First-principles data

- hexagonal graphite (C), biaxially strained by +1% in the (0001) plane: LDA energy relative to the unstrained cell 6.631 meV/atom, mean in-plane stress, positive in tension 12.38 GPa
- zinc blende GaP (F-43m), biaxially strained by +0.8% in the (001) plane: GFN1-xTB (tight binding) energy relative to the unstrained cell 0.933 meV/atom, mean in-plane stress, positive in tension 0.827 GPa
- wurtzite BP (P63mc), +2% uniaxial strain along [0001]: PET-OMat-S (machine-learned potential) energy relative to the unstrained cell 6.053 meV/atom, uniaxial stress, positive in tension 8.074 GPa
- Na3OCl (Pm-3m), biaxially strained by +1% in the (001) plane: PBEsol energy relative to the unstrained cell 0.853 meV/atom, mean in-plane stress, positive in tension 0.814 GPa
- ceria (CeO2) (Fm-3m), biaxially strained by +0.75% in the (001) plane: r2SCAN energy relative to the unstrained cell 1.518 meV/atom, mean in-plane stress, positive in tension 2.994 GPa
- Al3P2Sb (I-4m2), biaxially strained by +0.8% in the (001) plane: PBEsol energy relative to the unstrained cell 0.939 meV/atom, mean in-plane stress, positive in tension 0.832 GPa
- ordered Ge0.25Si0.75 (P3m1), (0001) biaxial strain, ε∥ = +1.6%, ε⊥ = 0: Tersoff (force field) energy relative to the unstrained cell 7.338 meV/atom, mean in-plane stress, positive in tension 3.441 GPa
- GaBP2 (P-4m2), biaxially strained by +2% in the (001) plane: SevenNet-l3i5 (machine-learned potential) energy relative to the unstrained cell 7.045 meV/atom, mean in-plane stress, positive in tension 3.731 GPa
- 2H-SiC (P63mc), -0.75% biaxial strain in the (10-10) plane: PET-OMat-S+D3(BJ) (machine-learned potential) energy relative to the unstrained cell 2.002 meV/atom, mean in-plane stress, positive in tension -4.232 GPa
- rock-salt CaS (Fm-3m), -0.8% biaxial strain in the (111) plane: r2SCAN energy relative to the unstrained cell 1.221 meV/atom, mean in-plane stress, positive in tension -0.978 GPa
- GaAlPSb (Pmm2), -1.2% uniaxial strain along [010]: PBE+D3(BJ) energy relative to the unstrained cell 1.172 meV/atom, uniaxial stress, positive in tension -1.292 GPa
- ZB GaAs, +0.75% [110]/[001] shear strain: PBE energy relative to the unstrained cell 0.219 meV/atom, shear stress 0.390 GPa
- alpha-quartz SiO2 (P3121), +3% biaxial strain in the (0001) plane, other dimensions held: PET-MAD-S 1.6 (machine-learned potential) energy relative to the unstrained cell 6.449 meV/atom, mean in-plane stress, positive in tension 2.404 GPa
- α-GeTe (R3m), +2% biaxial strain in the (0001) plane: PET-OMAD-S (machine-learned potential) energy relative to the unstrained cell 4.644 meV/atom, mean in-plane stress, positive in tension 1.396 GPa
- SrGaSnH (P3m1), +4.5% uniaxial strain along [0001], other dimensions held: PBEsol energy relative to the unstrained cell 6.636 meV/atom, uniaxial stress, positive in tension 2.195 GPa
- cubic BAs (F-43m), +1.6% biaxial strain in the (111) plane: PET-OMat-S (machine-learned potential) energy relative to the unstrained cell 7.060 meV/atom, mean in-plane stress, positive in tension 4.958 GPa